Computed values

ωB97M-V/SMD//B3LYP-D4 predicts that the aqueous cleavage of the Si-N bond of Si(NH2)3-N(CH3)2 (a cluster model of SiCN) by water (helped by H3PO4) (3 further explicit waters, etchant at 1 mol/L, associative path) (remark: this method missed its lab check) has an electronic energy of the third intermediate relative to the separated reactants (adduct) of -198.4 kJ/mol, an electronic energy of the fourth transition state relative to the separated reactants (Si-O breaks) of -139.7 kJ/mol, an electronic energy of the fourth intermediate relative to the separated reactants (adduct) of -179.3 kJ/mol, an electronic energy of the fifth transition state relative to the separated reactants (H transfer) of -154.1 kJ/mol, an electronic energy of the fifth intermediate relative to the separated reactants (adduct) of -172.1 kJ/mol and an electronic energy of the sixth transition state relative to the separated reactants (Si-N breaks) of -119.8 kJ/mol. optB88-vdW//r2SCAN+rVV10 gives bis(ethylcyclopentadienyl)ruthenium adsorbed on a full inhibitor layer of trimethoxy(propyl)silane (bound by Si(nPr)(OMe)3 + H* → SiC5H13O2* + CH4O; 2.5 per nm²) on a-HfO₂ slab with 6.7 surface OH per nm² (simulation cell cross-section 1.19 nm²) (remark: not checked against measurements; one patch of a glass that a learned potential made) a molecular adsorption energy (negative if bound) of -0.96 eV. r2SCAN+rVV10 gives polar orthorhombic (Pca21) ZrO2 with Ce on 6.25% of the cation sites ((001) film at -3% biaxial strain, one quasi-random Zr30Ce2O64 cell, uniform polarization reversal with oxygen crossing the cation planes, through Pbcm) (remark: not checked against measurements) a switching barrier of 92.4 meV per formula unit, an energy of the reversed state relative to the start, with the dopants left in place of -0.1 meV per formula unit and a spontaneous polarization (half the charge switched along c) of 66.0 μC/cm². r2SCAN+rVV10 gives Ta on Mo's site in free-standing monolayer 2H-MoTe2 (remark: a lower bound, as the guest's own compounds aren't counted; not checked against measurements) a formation energy when neutral (Mo-rich, with Ta from bcc Ta) of -0.16 eV and a formation energy when neutral (Te-rich, with Ta from bcc Ta) of -0.82 eV. optB88-vdW//r2SCAN+rVV10 predicts that MoCl5 adsorbed on a full inhibitor layer of (dimethylamino)trimethylsilane (bound by SiMe3(NMe2) → SiC5H14N* + ½ H2; 2.0 per nm²), less one molecule per cell, on bare Mo(110) (1.54 nm² cell) (remark: not checked against measurements) has a molecular adsorption energy (negative if bound) of -6.74 eV. PBE0-D3(BJ)//ωB97X-D3(BJ) predicts that the gas-phase dissociative ionization e⁻ + Si(OH)(OtBu)3 → Si(OH)(OtBu)2⁺ + OtBu + 2 e⁻ (remark: not checked against measurements) has a thermochemical threshold energy at 0 K of 10.93 eV. r²SCAN gives a C–B defect pair (Cᵢ–B_Si) in 4H-silicon carbide (4H polytype, charge +1, Cs symmetry, atom: the defect's C, with 1 B and 2 C as neighbours) a single-atom (Einstein) wavenumber (stiffest axis, with all other atoms held) of 1076 cm-1, a single-atom (Einstein) wavenumber (middle axis, with all other atoms held) of 876 cm-1 and a single-atom (Einstein) wavenumber (softest axis, with all other atoms held) of 662 cm-1. HSE06 ΔSCF on r2SCAN+rVV10 geometries gives a surface Al atom (bonded to 5 O, and to O of the adsorbate; 2.0 Å below the adsorbate-free surface's top heavy atom) beside intact adsorbed MeCHO on amorphous Al₂O₃ surface with OH at an areal density of 7.2 nm⁻² (adsorbed at a surface density of 0.90 × 10¹⁴ per cm²) (remark: one small patch, and a learned potential made the glass; the surface is metastable, as it has a lower form; its calibration, in a metal, may not carry over; at best metastable, as a reacted form is lower) a core-level Al 2p3/2 binding energy (from the vacuum level of the adsorbate-free surface, calibrated to one measured line) of 79.85 eV. r2SCAN with semicore states predicts that an O atom (bonded to 4 In at 2.01 to 2.42 Å) in amorphous In2O3 (defect-free, quenched sample 4) (remark: such values missed their lab check; a learned potential made the glass) has a quadrupole coupling C_Q of ¹⁷O of 2.32 MHz. HSE gives Cu on Ti's site in rutile TiO2 (P42/mnm) (charge -2, spin 1/2, about C2h symmetry, nucleus: O with 2 Ti at 1.82 to 1.91 Å and 1 Cu at 2.10 Å, 2.1 Å from the atom with the most spin, mean of 2 alike) an isotropic ¹⁷O hyperfine coupling a of -17.1 MHz, an axial ¹⁷O hyperfine coupling b (A∥ = a + 2b) of -6.36 MHz, a quadrupole coupling eQVzz/h of ¹⁷O of -1.61 MHz, a field-gradient asymmetry η of 0.84, a net spin on the atom (in its Voronoi cell) of 0.033 electrons and a net s spin on the atom (in its PAW sphere) of 0.002 electrons. r²SCAN gives a vacancy on the Zn sublattice in wurtzite zinc oxide (spin magnetic moments of 1 and 0 μB in charge states -1 and -2, respectively) (remark: such barriers missed their lab check, and real ones can be far lower) a classical capture barrier from the configuration-coordinate curves (electron capture at charge -1) of 0.14 eV, a Marcus capture barrier (electron capture at charge -1) of 0.17 eV and a Marcus capture barrier (hole capture at charge -2) of 0.10 eV. HSE gives Se on Sn's site in free-standing monolayer SnSe (puckered) (remark: the same atoms are lower as another defect; not checked against measurements) a formation energy when neutral (from solid Se and α-Sn) of 1.52 eV, a formation energy when neutral (Sn-rich) of 2.31 eV and a formation energy when neutral (Se-rich) of 0.73 eV. ωB97X-D3(BJ) gives gaseous Rh(CH3CH(CH3)O)(CO)2 a dipole moment of 2.29 D. scalar-relativistic r2SCAN predicts that a free pair of neutral neon and iron atoms (spin treatment: unrestricted, state: lowest found) has an expectation value of S² (1.6 Å apart) of 6.03, an expectation value of S² (1.8 Å apart) of 6.03, an expectation value of S² (2 Å apart) of 6.02, an expectation value of S² (2.2 Å apart) of 6.02, an expectation value of S² (2.4 Å apart) of 6.02 and an expectation value of S² (2.6 Å apart) of 6.02. PBE0-D3(BJ)//ωB97X-D3(BJ) gives the gas-phase dissociation SnH2Cl2 → SnH2Cl + Cl (remark: not checked against measurements) a bond dissociation energy at 0 K of 3.85 eV. scalar-relativistic r2SCAN gives an isolated pair of neutral Ag and Cs atoms (lowest electronic state found, classical scattering by the repulsive part of the potential, by centre-of-mass energy) (remark: not checked against measurements) a momentum-transfer cross section (at 100 eV) of 5.47 Å², a momentum-transfer cross section (at 300 eV) of 3.58 Å², a momentum-transfer cross section (at 1000 eV) of 2.06 Å² and a momentum-transfer cross section (at 3000 eV) of 1.11 Å². HSE gives a vacancy–N defect pair (V_O–N_O) in monoclinic gallium oxide (charge 0, spin 1/2, on the O site with 3 Ga at a mean 1.91 Å and the O site with 4 Ga at a mean 2.01 Å, about Cs symmetry, nucleus: O with 3 Ga at 1.84 to 1.95 Å, 1.85 Å from the atom with the most spin, mean of 2 alike) (remark: this charge is never the stable one) a principal ¹⁷O hyperfine value (smallest in size) of -40.9 MHz, a principal ¹⁷O hyperfine value (middle in size) of -41.6 MHz, a principal ¹⁷O hyperfine value (largest in size) of -72.0 MHz and a core-polarization part of the isotropic ¹⁷O hyperfine coupling of 7.50 MHz. DD-PBE0 on HSE06 geometries gives a Ga-on-As antisite in ZB gallium arsenide (charge +1, spin 3/2, about Td symmetry, nucleus: Ga with 4 As at 2.45 to 2.46 Å, 4.72 Å from the atom with the most spin, mean of 12 alike) (remark: the ground state is unsure) a net spin on the atom (in its Voronoi cell) of -0.001 electrons. binary-encounter-Bethe (BEB) theory on Hartree-Fock orbitals with an ωB97M-V threshold predicts that gaseous WF5(NH2) (name: amidopentafluorotungsten) (remark: not checked against measurements; Hartree-Fock's electronic state may differ from DFT's) has a peak total electron-impact ionization cross section of 10.0 Å² and an electron energy at the peak of the ionization cross section of 118 eV. rev-vdW-DF2 gives cyclo-C(CC)CCHCHCH/IrAl(110) (Al/Ir termination) (remark: this method missed its lab check) a formation energy (against CH4(g) and H2(g)) of 9.21 eV. rev-vdW-DF2 gives the reaction 8 AlH3(N(CH3)3)(g) + TaI5(g) → Al3Ta(s) + 5 AlH2I(g) + 8 N(CH3)3(g) + 7 H2(g) (remark: this method missed its lab check, putting depositions too far uphill) an electronic reaction energy of 1.98 eV, a reaction free energy with each gas at 1 bar (200 °C) of -5.77 eV, a reaction free energy with each gas at 1 bar (300 °C) of -7.23 eV and a reaction free energy with each gas at 1 bar (400 °C) of -8.69 eV. PBE0-D3(BJ)/SMD//B3LYP-D4 predicts that the rupture of the Si–N bond of SiF₃-NHSiH₃ (a molecular model of silicon nitride) by the HF₂⁻ anion together with the NH₄⁺ cation in water (1 M pre-complexed etchant, +3 explicit H2O, associative route) (remark: this method missed its lab check; the change with temperature is unreliable; rough, as its top isn't a saddle; ωB97M-V's Si-N barriers are far below those from measured etch rates) has a log10 of the Eyring rate per bond in s⁻¹ (80 °C, 1 mol/L of preassociated etchant) of 7.4. GGA-PBEsol predicts that AlAu₄ (No. 198) (crystal structure from r2SCAN) has a product ρλ of resistivity and mean free path (constant mean free path) of 20.8 ×10⁻¹⁶ Ω m². r2SCAN-D4//ωB97X-D3(BJ) gives the gas-phase dissociation PMe2(NHMe) → PMe2 + NHMe (remark: not checked against measurements) a bond dissociation energy at 0 K of 2.89 eV. PBEsol + SOC + Landauer transport predicts that the Σ33 (118)[1-10] symmetric tilt grain boundary in bcc Ta (remark: the same calculation in r2SCAN missed its lab check) has a specific resistance of 0.614 fΩ m², a mean electron reflection probability of 52.6 % and a Landauer conductance per area of 0.8566 ×10¹⁵ S/m². optB88-vdW//rev-vdW-DF2 gives the reaction CH3CHOH* → CH3CHO* + H* on Co(0001) (remark: not checked against measurements) a reaction energy (each species adsorbed separately) of -0.65 eV. binary-encounter-Bethe (BEB) theory on Hartree-Fock orbitals with an ωB97M-V threshold predicts that gaseous NbF3Cl2 (name: dichlorotrifluoroniobium) (remark: not checked against measurements; Hartree-Fock's electronic state may differ from DFT's) has a total electron-impact ionization cross section at 15 eV of 0.490 Å², a total electron-impact ionization cross section at 20 eV of 2.41 Å², a total electron-impact ionization cross section at 30 eV of 6.19 Å², a total electron-impact ionization cross section at 50 eV of 9.83 Å², a total electron-impact ionization cross section at 70 eV of 11.1 Å² and a total electron-impact ionization cross section at 100 eV of 11.4 Å². scalar-relativistic r2SCAN gives a free pair of neutral krypton and xenon atoms (lowest state found, referenced to the free atoms) (remark: this method missed its lab check on noble gases' repulsion below 80 eV) an interaction energy (1.3 Å apart) of 91.64 eV, an interaction energy (1.4 Å apart) of 66.66 eV, an interaction energy (1.5 Å apart) of 48.96 eV, an interaction energy (1.6 Å apart) of 36.68 eV, an interaction energy (1.8 Å apart) of 21.14 eV and an interaction energy (2 Å apart) of 12.16 eV. a collision-limit estimate on PBE0-D3(BJ) predicts that the gas-phase reaction Ir(Me-amd)(cod) → Ir(cod) + Me-amd (Me-amd: N,N'-dimethylacetamidinato, cod: 1,5-cyclooctadiene) (remark: not checked against measurements) has a log10 of an upper bound on the high-pressure rate constant in s⁻¹ (200 °C) of -29.1, a log10 of an upper bound on the high-pressure rate constant in s⁻¹ (300 °C) of -20.4 and a log10 of an upper bound on the high-pressure rate constant in s⁻¹ (400 °C) of -14.2. ωB97X-D3(BJ) predicts that gaseous MgCl(NHMe) (name: chloro(methylamido)magnesium) has a Mg-Cl distance of 2.183 Å, a Mg-N distance of 1.880 Å and a Cl-Mg-N angle of 179 degrees. rev-vdW-DF2 predicts that the reaction CH3C(C)O* → CH2C(C)O* + H* on Ru(10-15) (remark: this method missed its lab check) has an activation barrier from the adsorbed reactant of 0.33 eV. B2GP-PLYP-D3(BJ)//ωB97X-D3(BJ) gives the gas-phase dissociative ionization e⁻ + SiF3(OMe) → SiF2(OMe)⁺ + F + 2 e⁻ (remark: not checked against measurements) a thermochemical threshold energy at 0 K of 14.79 eV.